crystal  symmetry  system  functional  remark  result
Bi₂Zn₂Ba  I4/mmm, no. 139  P_Bi, 25% P substitution  PBEsol  doubtful  density of states within about 0.4 eV of the Fermi energy 0.285 states/eV per atom
Ru₅Mo₃  P6̄m2, no. 187  Fe_Mo (site 2 of 2), 8.33% Fe substitution  r2SCAN+rVV10  -  density of states within about 0.4 eV of the Fermi energy 0.899 states/eV per atom
CuZrGe₂  P4/nmm, no. 129  Ag_Cu, substitution level 1/8  SG4  -  density of states within about 0.4 eV of the Fermi energy 0.387 states/eV per atom
Ni₂HfSi₂  I4/mmm, no. 139  Au_Hf, substitution level 1/5  PBEsol  -  density of states within about 0.4 eV of the Fermi energy 0.527 states/eV per atom
WZr₃HfC₅  R3m, no. 160  Ta_Hf, substitution level 1/4  HISS  doubtful: the cells may differ in a second way, such as a distortion that only some of them made, so their differences needn't come from the stated change  density of states within about 0.4 eV of the Fermi energy 0.123 states/eV per atom
4H-NbSe2  P-6m2  Te substituting for Se (site 1 of 4), 12.5% Te  MN15-L  -  density of states within about 0.4 eV of the Fermi energy 0.743 states/eV per atom
Al₆Mn₂YLa  Fm3̄m, no. 225  -  SCAN  -  density of states within about 0.4 eV of the Fermi energy 0.346 states/eV per atom
Cu₅Sc  P6/mmm, no. 191  Pd_Cu (6-fold site), 3.33% Pd substitution  HSEsol  -  density of states within about 0.4 eV of the Fermi energy 0.392 states/eV per atom
Al₄Ni₂PtRu  P4/mmm, no. 123  -  SOGGA  -  density of states within about 0.4 eV of the Fermi energy 0.386 states/eV per atom
ZnNi₄O₈  R3̄m, no. 166  Zn_Ni⁰ (site 2 of 2), 26 atoms per supercell  r2SCAN  not the ground state  density of states within about 0.4 eV of the Fermi energy 0.190 states/eV per atom; spin polarization ratio near the Fermi energy 9.47 %; net spin magnetization integrated over the cell 3.57 Bohr magnetons; largest single-site spin moment (m_max) 1.584 Bohr magnetons
IrAl3  P63/mmc  In substituting for Ir, 12.5% In  PBEsol  -  density of states within about 0.4 eV of the Fermi energy 0.261 states/eV per atom
La2Pd2AlGa3Ge2  C2  -  vdW-DF-C09  -  density of states within about 0.4 eV of the Fermi energy 0.280 states/eV per atom
PtRh₂Y  C2/m, no. 12  -  rev-vdW-DF2  -  density of states within about 0.4 eV of the Fermi energy 0.701 states/eV per atom
Mg₄As₂N  Fmmm, no. 69  -  r2SCAN+D4  -  density of states within about 0.4 eV of the Fermi energy 0.473 states/eV per atom
BaSrPdAl  R3m  -  r2SCAN+rVV10  -  density of states within about 0.4 eV of the Fermi energy 0.865 states/eV per atom
NiNa₂H₄  I4/mmm, no. 139  Pd_Ni, substitution level 1/9  LDA  -  density of states within about 0.4 eV of the Fermi energy 0.154 states/eV per atom